According to rev-vdW-DF2//r2SCAN+rVV10, the reaction [C8H17O3P]H* + MoCl5 → [C8H17O3P]MoCl4* + HCl at a full inhibitor layer of octylphosphonic acid (bound by OctPO3H2 → PC8H18O3* + ½ H2; 5.0 per nm²) on clean (100)-oriented TiN surface (1.78 nm² cell) (remark: not checked against measurements; a higher saddle may lie on the way) has an ETS relative to the separated reactants of 0.96 eV. At the transition-state theory on rev-vdW-DF2//r2SCAN+rVV10 level, TiCl4 adsorbed on a full inhibitor layer of (dimethylamino)trimethylsilane (bound by SiMe3(NMe2) + H* → SiC3H9* + C2H7N; 3.4 per nm²), less one molecule per cell, on a-TiO2 with an OH site density of 4.1 sites/nm² (1.46 nm² cell) (remark: not checked against measurements; it binds more strongly between the inhibitors; one patch of a glass that a learned potential made; rates may be too high at low temperature; with estimated vibrations) shows a molecular desorption activation energy from the local Arrhenius slope at 250 °C of 0.69 eV, a log10 of the rate coefficient for molecular desorption in s⁻¹ at 150 °C of 9.8, a log10 of the rate coefficient for molecular desorption in s⁻¹ at 250 °C of 11.4 and a log10 of the rate coefficient for molecular desorption in s⁻¹ at 350 °C of 12.4. At the transition-state theory on optB88-vdW//r2SCAN+rVV10 level, the reaction RuCp2 → Ru(C5H5)* + C5H5* (RuCp2 = bis(cyclopentadienyl)ruthenium) on Mo(110), with half a layer of O in threefold hollows (2×1) (1.12 nm² cell, gas at 10 Pa) (remark: r2SCAN+rVV10 missed its lab check on sticking probabilities; a higher saddle may lie on the way; with estimated vibrations) shows a decadic logarithm of the rate coefficient in s⁻¹ for reaction out of the adsorbed state at 250 °C of 2.3. At the optB88-vdW//r2SCAN+rVV10 level, the reaction O-H* + Hf(NMe2)4 → O-Hf(NMe2)3* + HNMe2 (Hf(NMe2)4 = tetrakis(dimethylamido)hafnium) at a full inhibitor layer of benzoic acid (bound by PhCOOH + OH* → C7H5O2* + H2O; 5.0 per nm²), less one molecule per cell, on a-HfO2 with an OH site density of 6.7 sites/nm² (1.19 nm² cell) (remark: not checked against measurements; a surface atom is drawn up, over an unknown barrier; one patch of a glass that a learned potential made; the inhibitors move aside, over an unknown barrier) shows an energy change of reaction from isolated reactants to adsorbed products of 0.90 eV. At the transition-state theory on r2SCAN+rVV10 level, MoO2Cl2 adsorbed on a full inhibitor layer of butanethiol (bound by BuSH → C4H9S* + ½ H2; 5.7 per nm²), less one molecule per cell, on bare iridium(111) (1.59 nm² cell) (remark: not checked against measurements; the adsorbed precursor is ionized, so this holds only at about one per cell; with estimated vibrations) shows a molecular desorption activation energy from the local Arrhenius slope at 400 °C of 0.96 eV, a log₁₀ of the Arrhenius prefactor for desorption of the intact molecule, in s⁻¹, at 400 °C of 16.4, a log10 of the rate coefficient for molecular desorption in s⁻¹ at 250 °C of 7.2, a log10 of the rate coefficient for molecular desorption in s⁻¹ at 400 °C of 9.3 and a log10 of the rate coefficient for molecular desorption in s⁻¹ at 550 °C of 10.5. According to r2SCAN+rVV10, the reaction MoOCl4 → MoOCl4 (which only trades Cl with the surface, and is left with no bond to it) on Si(100)-(2×1), with one Cl on each dimer atom (1.18 nm² cell) (remark: this method missed its lab check on barriers; the saddle covers only part of the step) has an Ea from the adsorbed state of 1.02 eV and an ETS relative to the separated reactants of 0.56 eV. According to optB88-vdW//r2SCAN+rVV10, the reaction MoCl5 → MoCl4* + Cl* at a full inhibitor layer of butanethiol (bound by BuSH + OH* → C4H9S* + H2O; 3.1 per nm²), less one molecule per cell, on a-Ta2O5 with an OH site density of 4.7 sites/nm² (1.27 nm² cell) (remark: not checked against measurements; in the adsorbed product the ligand only bridges to the surface; one patch of a glass that a learned potential made; other bonds change too; the inhibitors move aside, over an unknown barrier; the slab has a lower form) has an energy change of reaction from isolated reactants to adsorbed products of -1.41 eV. According to transition-state theory on optB88-vdW//r2SCAN+rVV10, the reaction [C4H9S]* + Si(NCO)4 → NCO* + [C4H9S]Si(NCO)3 at a full inhibitor layer of butanethiol (bound by BuSH → C4H9S* + ½ H2; 6.1 per nm²) on bare copper(111) (1.48 nm² cell, gas at 10 Pa) (remark: not checked against measurements; a surface atom is drawn up, over an unknown barrier; an inhibitor lifts off the surface, over an unknown barrier; from a constrained structure, not a true saddle; the final products' energy is unknown; with estimated vibrations) has a log10 of the net rate per site in s⁻¹ at 150 °C, ignoring competing reactions of -42.0, a log10 of the net rate per site in s⁻¹ at 250 °C, ignoring competing reactions of -34.3 and a log10 of the net rate per site in s⁻¹ at 350 °C, ignoring competing reactions of -29.1. According to transition-state theory on rev-vdW-DF2//r2SCAN+rVV10, the reaction Co(C5H5)* + H2 → CoH* + CpH on amorphous SiO2 (4.1 OH per nm²) after chemisorption of CoCp2 as O-Co(C5H5)* at O-H* sites with release of CpH (1.45 nm² cell, gas at 10 Pa) (remark: not checked against measurements; a spin crossing wasn't calculated; one patch of a glass that a learned potential made; the precursor's own reaction is doubtful; the product can fall back, so it assumes a further step that takes 1 s; the slab has a lower form) has a log10 of the net rate per site in s⁻¹ at 150 °C, ignoring competing reactions of -9.6, a log10 of the net rate per site in s⁻¹ at 250 °C, ignoring competing reactions of -9.9, a log10 of the net rate per site in s⁻¹ at 350 °C, ignoring competing reactions of -9.9 and a log10 of the net rate per site in s⁻¹ at 450 °C, ignoring competing reactions of -8.0. According to r2SCAN+rVV10, the reaction Ru(tmm)(CO)3 → Ru(tmm)(CO)2* + CO (Ru(tmm)(CO)3 = tricarbonyl(trimethylenemethane)ruthenium) at a full inhibitor layer of aniline (bound by aniline + OH* → C6H6N* + H2O; 3.3 per nm²) on hexagonal-phase La2O3(0001) hydroxylated to 10.0 OH groups/nm² (1.20 nm² cell) (remark: not checked against measurements; from a constrained structure, not a true saddle; the slab has a lower form; the surface has many forms, and lower ones may exist) has an ETS relative to the separated reactants of 3.13 eV, an Ea from the adsorbed state of 3.84 eV and an ETS(inhibited) − ETS(uninhibited), each at its best site of 2.33 eV. At the RPBE//r2SCAN+rVV10 level, the reaction Hf(NMe2)4 → C8H23HfN4* + H* (by C-H scission; Hf(NMe2)4 = tetrakis(dimethylamido)hafnium) on bare RuO2(110) (1.18 nm² cell) (remark: r2SCAN+rVV10 missed its lab check on barriers; its electronic state is in doubt; r2SCAN+rVV10's magnetism here may be an artefact) shows an Ea from the adsorbed state of 0.26 eV and an ETS relative to the separated reactants of 0.01 eV. According to r2SCAN+rVV10, the reaction MoCl5 → MoCl4* + Cl* at a full inhibitor layer of 1,2-ethanedithiol (bound by ethanedithiol → C2H5S2* + ½ H2; 3.4 per nm²), less one molecule per cell, on bare tungsten(110) (1.48 nm² cell) (remark: an unconfirmed saddle; other bonds change too; the inhibitors move aside, over an unknown barrier) has a q_Bader of the reacting Mo atom at the transition state of 1.01 e and a q_Bader of the reacting Cl atom at the transition state of -0.61 e. At the transition-state theory on optB88-vdW//r2SCAN+rVV10 (no better than guessing on published processes) level, the initial uptake of trihydrido(trimethylamine)aluminium with no inhibitor on bare Cu(111) versus amorphous SiO2 with 4.1 OH per nm² (precursor at 10 Pa) (remark: r2SCAN+rVV10 missed its lab check on sticking probabilities; first steps on ideal surfaces, not a film's selectivity; one patch of a glass that a learned potential made; the slab has a lower form; this approach missed its lab check on selectivity; uptake on Cu(111) may be too high) shows a log10 of the uptake rate ratio of Cu(111) to SiO2 at 150 °C of 0.0, a log10 of the uptake rate ratio of Cu(111) to SiO2 at 250 °C of 0.0 and a log10 of the uptake rate ratio of Cu(111) to SiO2 at 350 °C of 0.0. According to r2SCAN+rVV10, the reaction Mo(PhEt)(PhEt·H)* + H2 → MoH(PhEt)* + PhEt·H2 on β-Si3N4(0001) with 6.0 OH and 6.0 NH per nm², carrying the product of O-H* + Mo(PhEt)2 → O-Mo(PhEt)(PhEt·H)* (1.50 nm² cell) (remark: the reference surface relaxed to a lower form; the slab has a lower form; the surface rearranged as it relaxed) has a q_Bader of the reacting Mo atom at the transition state of 1.53 e and a q_Bader of the reacting C atom at the transition state of -0.11 e. According to transition-state theory on rev-vdW-DF2//r2SCAN+rVV10, MoCl5 adsorbed on bare β-Mo2N(001) (1.44 nm² cell) (remark: not checked against measurements; its electronic state is in doubt; r2SCAN+rVV10's magnetism here may be an artefact; the slab has a lower form) has a molecular desorption activation energy from the local Arrhenius slope at 250 °C of 6.31 eV, a log10 of the rate coefficient for molecular desorption in s⁻¹ at 150 °C of -55.8, a log10 of the rate coefficient for molecular desorption in s⁻¹ at 250 °C of -41.4, a log10 of the rate coefficient for molecular desorption in s⁻¹ at 350 °C of -31.7 and a log10 of the rate coefficient for molecular desorption in s⁻¹ at 450 °C of -24.7. At the optB88-vdW//r2SCAN+rVV10 level, HfCl4 adsorbed on a full inhibitor layer of aniline (bound by aniline → C6H6N* + ½ H2; 3.3 per nm²) on bare Ru(10-10) (0.92 nm² cell) (remark: not checked against measurements; its electronic state is in doubt; r2SCAN+rVV10's magnetism here may be an artefact) shows a molecular adsorption energy (negative if bound) of -0.87 eV.